Computed values

| Formula | Space group | Case | Functional | Remark | Result |
|---|---|---|---|---|---|
| (010)-oriented BCoNi surface | Ima2 | 4.9 Å film | DFT-PBEsol | - | mean density of states in a window of roughly ±0.2 eV centred on E_F 1.047 states/eV per atom; spin polarization P close to the Fermi level -35.25 %; largest single-site spin moment (m_max) 1.067 Bohr magnetons |
| (110)-oriented ordered Hf0.5Ti0.5Si surface | P21/m | 12.0 Å film | DFT (r2SCAN) | - | mean density of states in a window of roughly ±0.2 eV centred on E_F 0.584 states/eV per atom |
| (001)-oriented Pt2Mo-type Ni2V surface | - | 7.4 Å film | DFT (r2SCAN) | - | mean density of states in a window of roughly ±0.2 eV centred on E_F 1.330 states/eV per atom |
| YNi2B2C (yttrium nickel borocarbide) | I4/mmm | (100) surface plane, 7.0 Å film | DFT-PBEsol | - | mean density of states in a window of roughly ±0.2 eV centred on E_F 0.488 states/eV per atom |
| (11-20)-oriented CSi3 surface | P3m1 | 8.5 Å film | DFT (r2SCAN) | - | mean density of states in a window of roughly ±0.2 eV centred on E_F 0.124 states/eV per atom |
| CoNiSi6Ti | I4mm | - | DFT (LDA) | - | mean density of states in a window of roughly ±0.2 eV centred on E_F 0.334 states/eV per atom; isotropic shear modulus μ (Hill approximation) 82.37 GPa; VRH Young's modulus 211.6 GPa; elastic tensor component C11 236.6 GPa; elastic tensor component C12 110.1 GPa; elastic tensor component C13 134.6 GPa |
| PbSnSe2Te | R3m | sheet, 1 layer | DFT (LDA) | - | mean density of states in a window of roughly ±0.2 eV centred on E_F 0.437 states/eV per atom |
| BaZrTe6 | Amm2 | sheet, 2 layers | PBE+D3(BJ) | - | mean density of states in a window of roughly ±0.2 eV centred on E_F 0.374 states/eV per atom |
| (001)-oriented B1 niobium monocarbide surface | - | 6.7 Å film | DFT-PBE | - | mean density of states in a window of roughly ±0.2 eV centred on E_F 0.400 states/eV per atom |
| Hf2Se3Te3Ti | Cm | two-dimensional crystal, 2 layers | vdW-DF-C09 | - | mean density of states in a window of roughly ±0.2 eV centred on E_F 0.247 states/eV per atom |
| Au | Fm-3m | (111) surface, 14.5 Å film | DFT-PBE | - | mean density of states in a window of roughly ±0.2 eV centred on E_F 0.299 states/eV per atom |
| Ag (elemental silver) | R-3m | (10-11) surface plane, 9.8 Å film | DFT (r2SCAN) | - | mean density of states in a window of roughly ±0.2 eV centred on E_F 0.263 states/eV per atom |
| AlB2-type molybdenum diboride | - | - | vdW-DF-cx | - | mean density of states in a window of roughly ±0.2 eV centred on E_F 0.494 states/eV per atom; mean magnitude of the group velocity on the Fermi surface 6.429 10⁵ m/s |
| (100)-oriented C2MoTa surface | Imm2 | 8.8 Å film | vdW-DF2 | - | mean density of states in a window of roughly ±0.2 eV centred on E_F 0.554 states/eV per atom |
| (001)-oriented rocksalt titanium monocarbide surface | - | 6.4 Å film | DFT-PBE | - | mean density of states in a window of roughly ±0.2 eV centred on E_F 0.192 states/eV per atom |
| (11-20)-oriented IrMo surface | P-6m2 | 8.2 Å film | DFT-PBEsol | doubtful | mean density of states in a window of roughly ±0.2 eV centred on E_F 0.998 states/eV per atom |
| NiO | - | (001) film, about 8 Å thick, with Zn for the outermost Ni | DFT-PBE | - | mean density of states in a window of roughly ±0.2 eV centred on E_F 0.137 states/eV per atom; spin polarization P close to the Fermi level -2.24 %; largest single-site spin moment (m_max) 1.524 Bohr magnetons |
| TaC | - | (110) film, about 8 Å thick | DFT-PBEsol | - | mean density of states in a window of roughly ±0.2 eV centred on E_F 0.432 states/eV per atom |
| 6R-tantalum(IV) sulfide | - | two-dimensional crystal, 3 layers | optB88-vdW | - | mean density of states in a window of roughly ±0.2 eV centred on E_F 0.546 states/eV per atom |
| Ru2Pt | Immm | (001) surface, 12.4 Å film | DFT-PBE | - | mean density of states in a window of roughly ±0.2 eV centred on E_F 1.464 states/eV per atom |
| RuNi2Si6 | Immm | - | DFT-PBEsol | - | mean density of states in a window of roughly ±0.2 eV centred on E_F 0.239 states/eV per atom |
| RuWO5 | Amm2 | (010) surface, 9.8 Å film | DFT (LDA) | - | mean density of states in a window of roughly ±0.2 eV centred on E_F 0.312 states/eV per atom |
| Mo2W | - | slab cut parallel to the (110) plane, about 9 Å thick, with Re for the outermost Mo | DFT-PBEsol | - | mean density of states in a window of roughly ±0.2 eV centred on E_F 0.946 states/eV per atom |
| Co4Ru | C2/m | - | DFT-PBEsol | - | mean density of states in a window of roughly ±0.2 eV centred on E_F 1.492 states/eV per atom; spin polarization P close to the Fermi level -22.76 %; largest single-site spin moment (m_max) 1.431 Bohr magnetons |
| (001)-oriented B20 manganese monosilicide surface | P213 | 8.9 Å film | DFT (LDA) | - | mean density of states in a window of roughly ±0.2 eV centred on E_F 0.740 states/eV per atom; spin polarization P close to the Fermi level -24.27 %; largest single-site spin moment (m_max) 2.506 Bohr magnetons |
| B4V3 | Immm | - | DFT-PBEsol | - | mean density of states in a window of roughly ±0.2 eV centred on E_F 0.410 states/eV per atom |
| GePbSn2 | P3m1 | - | DFT-PBEsol | - | mean density of states in a window of roughly ±0.2 eV centred on E_F 0.217 states/eV per atom; mean magnitude of the group velocity on the Fermi surface 4.133 10⁵ m/s |
| (11-20)-oriented C2LiMo surface | R-3m | 4.6 Å film | DFT-PBEsol | - | mean density of states in a window of roughly ±0.2 eV centred on E_F 0.480 states/eV per atom |
| ordered PtS0.5SeTe0.5 | P3m1 | - | DFT (LDA) | - | mean density of states in a window of roughly ±0.2 eV centred on E_F 0.320 states/eV per atom |
| (110)-oriented MoNb surface | I41/amd | 4.5 Å film | optB88-vdW | doubtful: the k-mesh, or the interpolation on it, may be too coarse | mean density of states in a window of roughly ±0.2 eV centred on E_F 1.288 states/eV per atom |
| (010)-oriented ordered Zr0.5Ti0.5N surface | Pmmn | 8.8 Å film | LDA (VWN) | - | mean density of states in a window of roughly ±0.2 eV centred on E_F 0.426 states/eV per atom |
| rock-salt ZrN | Fm-3m | - | PW91 | - | mean density of states in a window of roughly ±0.2 eV centred on E_F 0.332 states/eV per atom; mean magnitude of the group velocity on the Fermi surface 10.21 10⁵ m/s |